Computed values

formula  symmetry  system  theory  result
γ-germanium nitride  Fd-3m, #227  -  DFT (PBEsol)  effective mass of electrons 0.40 m₀
Ge3Si5  Cmm2  +1.6% uniaxial strain along [010]  r2SCAN meta-GGA  lowest zone-center optical phonon frequency (negative if imaginary) 99.43 cm-1